Computed values

compound & space group & system & functional & remark & result \\
\hline
CaMgZn₂Al₂ & P-3m1, #164 & - & v2-sregTM & - & electronic DOS in a window of about ±0.4 eV centered on the Fermi energy 0.385 states/eV per atom \\
chalcopyrite AgInS2 & I-42d & Rh substituting for Ag, 12.5% Rh & PBEsol & doubtful: the moment doesn't fit the electron count, so bands are partly filled on this k-mesh & cell spin magnetic moment 1.111 Bohr magnetons; largest on-site spin moment 0.548 Bohr magnetons \\
Y₃Al₂ & P4/mbm, #127 & - & r2SCAN+SOC & - & electronic DOS in a window of about ±0.4 eV centered on the Fermi energy 1.044 states/eV per atom \\
BaSrNCl & R3m, #160 & - & optB88-vdW & doubtful: it includes the strain energy of another functional's geometry & E_f -1.65 eV atom⁻¹ \\
ordered Ta₀.₅Nb₁.₅O₅ & P1, #1 & V_Nb× (site 1 of 3), 28-atom cell, chemical potentials of the pure elements & HSE06 & - & formation enthalpy 13.18 eV \\
Ag₆Sn₅ & C2/c, #15 & V_Sn× (site 3 of 3), supercell of 44 atoms & r2SCAN+D3(BJ)-ATM & - & electronic DOS in a window of about ±0.4 eV centered on the Fermi energy 0.352 states/eV per atom \\
AgCuIn₂Sn₂S₈ & Imm2, #44 & Sn_S× (next to 1 Cu, 1 In and 2 Sn), 28-atom cell, chemical potentials of the pure elements & SCAN+rVV10 & doubtful: it includes the strain energy of another functional's geometry & formation enthalpy 2.73 eV \\
Ba₃Ag₈ & Immm, #71 & - & AM05 & - & electronic DOS in a window of about ±0.4 eV centered on the Fermi energy 0.389 states/eV per atom \\
ordered NiGa₀.₈Al₀.₂ (110) & P4/mmm, #123 & 8.2 Å thick layer & r2SCAN+rVV10 & - & theoretical bandgap 0.00 eV \\
Al4N3P & P3m1 & (11-20) surface, 6.5 Å film & r2SCAN & - & γ_surf 1.08 J/m2 \\
Ti₂Pd₂GaBi (110) & I-42d, #122 & 4.3 Å thick layer & r2SCAN & - & average nearest-neighbor distance 2.571 Å; distance between the top and bottom atomic planes of the slab 3.499 Å; shortest interatomic distance 2.478 Å \\
PdNiAu6 & I4/mmm & (100) surface, 10.1 Å film & r2SCAN & doubtful & electronic DOS in a window of about ±0.2 eV centered on the Fermi energy 0.599 states/eV per atom \\
Cs2CeCl6 & P-3m1 & (0001) surface, 6.0 Å film & r2SCAN & - & conduction band minimum below the vacuum level 5.31 eV \\
A15 trimolybdenum silicide & Pm-3n, #223 & Ga_Mo, 1-in-24 replacement & HSE12s & - & electronic DOS in a window of about ±0.4 eV centered on the Fermi energy 0.393 states/eV per atom \\
Ta₄Al₅ & I4/mmm, #139 & V_Ta×, Ta-rich limit, 27-atom supercell & r2SCAN & - & formation enthalpy 2.28 eV \\
ordered In₀.₅Ga₀.₅BN₂ & I-42m, #121 & V_N×, supercell of 32 atoms & PBEsol & doubtful & cell spin magnetic moment 0.216 Bohr magnetons; largest on-site spin moment 0.018 Bohr magnetons \\
Ba₂LaRuS₅O & I4mm, #107 & - & r2SCAN & not the ground state & mean atomic volume 24.5 Å^3/atom \\
Zr₆C₃O₂ (110) & C2/m, #12 & 9.4 Å thick layer & r2SCAN & - & electronic DOS in a window of about ±0.2 eV centered on the Fermi energy 0.484 states/eV per atom \\
ReOCl₄ & I4, #79 & V_Cl×, supercell of 30 atoms & PBEsol & - & theoretical E_LUMO − E_HOMO 0.256 eV \\
Sc₃Te₂Se₂ & C2/m, #12 & - & r2SCAN+rVV10 & - & mean atomic volume 25.0 Å^3/atom \\
Fr₂HgF₂Cl₂ & I4/mmm, #139 & - & HISS & - & theoretical Eg (direct) 5.458 eV \\
ScV₃O₆ & R3, #146 & - & PET-OMat-S (machine-learned potential) & - & isotropic aggregate VS 3.864 km/s; elastic Debye temperature θD 580.7 K \\
Ca2Mg4Zn & R-3m & (0001) surface, 14.8 Å film & PBEsol & - & work function Φ 3.78 eV \\
ordered Mg₀.₂₅Zn₀.₇₅Rh & R-3m, #166 & V_Zn× (site 2 of 2), supercell of 32 atoms & PBEsol & - & electronic DOS in a window of about ±0.4 eV centered on the Fermi energy 0.959 states/eV per atom \\
magnesium telluride & Imm2, #44 & Bi_Te, doped at 1 in 16, biaxially strained by +0.5% in the (110) plane & AM05 & - & cell spin magnetic moment 1 Bohr magnetons; largest on-site spin moment 0.199 Bohr magnetons \\
FeBi₂ & I4/mcm, #140 & Sn_Bi, 1-in-16 replacement & PBEsol & - & cell parameter a 6.860 Å; c-axis lattice parameter 5.614 Å; average bond length at the dopant site (15 nearest neighbors) 3.312 Å; relative change in mean atomic volume -0.722 % \\
ordered Ba₀.₅Ca₀.₅Au & Fm-3m, #225 & - & PET-MAD-S 1.6 (machine-learned potential) & - & mean atomic volume 28.1 Å^3/atom \\
AlGaO3 & P61 & - & PBEsol & - & strong optical absorption onset E_onset at 10 μm⁻¹ 4.682 eV; optical reflectance for 589 nm light 7.977 %; optical constant n at 589 nm 1.787; k (589 nm) 0.000; optical constant n at 193 nm 1.860; k (193 nm) 0.455 \\
TiRu₄Ge₃ & Pmmm, #47 & - & PBEsol & - & bulk modulus B 242 GPa \\
Heusler FeCo2Ge & Fm-3m & Pb substituting for Ge, 25% Pb & r2SCAN & doubtful & spin polarisation near the Fermi level 1.41 % \\
Ca₂Pd₃ & - & film with its surfaces parallel to the (110) planes, ≈9-Å-thick layer & r2SCAN & - & electronic DOS in a window of about ±0.2 eV centered on the Fermi energy 0.410 states/eV per atom \\
ordered GaP₀.₂As₀.₆Sb₀.₂ & R3m, #160 & Si_As (site 1 of 3), 1-in-12 replacement & PBEsol & doubtful: the moment doesn't fit the electron count, so bands are partly filled on this k-mesh & cell spin magnetic moment 0.514 Bohr magnetons; largest on-site spin moment 0.043 Bohr magnetons \\